Ba2MnGaTe5 [No. 36]
functional: r²SCAN+rVV10
modulus of elasticity in shear: 14.0 GPa
Young's modulus: 36.2 GPa
Poisson coefficient: 0.29
density: 5.63 g cm⁻³
bulk modulus: 28.1 GPa
universal anisotropy index A^U: 0.90

MnCrGeF6 [Cc]
functional: r²SCAN+U
Ge–F nearest-neighbor distance: 1.89 Å
Cr–F nearest-neighbor distance: 1.94 Å
Mn–F nearest-neighbor distance: 2.02 Å